HSE06 gives oxygen vacancy with incorporated hydrogen near the interface of amorphous SiO2 on amorphous InGaZnO4, model 2 (0.5 Å into the amorphous InGaZnO4 from interface 2) (remark: one site in one model; the defect moves or rebonds away from this site; a lower structure may be missing; not checked against measurements) an Eb(H) referenced to H interstitial 5.0 Å inside a-SiO2, bound > 0, EF = EC of a-InGaZnO4 of 0.45 eV.